Crystal	System	Method	Remark	Result
amorphous InGaZnO4	O atom (bonded to 1 Ga and 3 Zn; 2.94 Å from the defect) at an O vacancy holding two H (charge 0; as two H on metals; the missing O was bonded to 2 In, 1 Ga and 1 Zn; nearest metals In at 2.1 Å, Zn at 2.2 Å, Ga at 2.3 Å, In at 2.6 Å and Zn at 3.0 Å)	LAK on r²SCAN geometries	such values missed their lab check; a learned potential made the glass	quadrupole coupling C_Q of ¹⁷O 4.30 MHz
a-In–Ga–Zn–O with cation ratio In:Ga:Zn = 1:1:4	O atom (bonded to 1 In and 2 Zn; to 1 In and 3 Zn without the defect; 2.40 Å from the defect) at an O vacancy (charge 0; the missing O was bonded to 1 In, 1 Ga and 1 Zn; nearest metals Ga at 1.4 Å, Zn at 1.5 Å, In at 2.8 Å, Ga at 3.3 Å and Zn at 3.5 Å)	LAK on r²SCAN geometries	such values missed their lab check; a learned potential made the glass	quadrupole coupling C_Q of ¹⁷O 4.37 MHz
a-In–Ga–Zn–O with cation ratio In:Ga:Zn = 3:1:2	O atom (bonded to 3 In and 1 Ga at 1.83 to 2.23 Å), quenched sample no. 3, free of defects	r2SCAN meta-GGA	such values missed their lab check; a learned potential made the glass	quadrupole coupling C_Q of ¹⁷O 2.19 MHz; field-gradient asymmetry η 0.79
amorphous In-Ga-Zn oxide (In:Ga:Zn = 1:1:2)	O atom (bonded to 2 Ga and 1 Zn; 3.35 Å from the defect) at an O vacancy holding one H (charge -1; as H on metal; the missing O was bonded to 1 In, 1 Ga and 2 Zn; nearest metals Zn at 1.9 Å, Zn at 1.9 Å, In at 2.5 Å, Ga at 2.9 Å and In at 3.4 Å)	r2SCAN meta-GGA	such values missed their lab check; a learned potential made the glass; it may ionize in a larger cell; metals trap two of the electrons, and in HSE06 such forms are almost never as stable as charge +1; includes a lasting rearrangement of the glass	quadrupole coupling C_Q of ¹⁷O 5.65 MHz; field-gradient asymmetry η 0.53
amorphous In-Ga-Zn oxide (In:Ga:Zn = 4:2:3)	O atom (bonded to 2 In, 1 Ga and 1 Zn at 1.97 to 2.23 Å), defect-free, quenched sample 2	LAK on r²SCAN geometries	such values missed their lab check; a learned potential made the glass	quadrupole coupling C_Q of ¹⁷O -3.21 MHz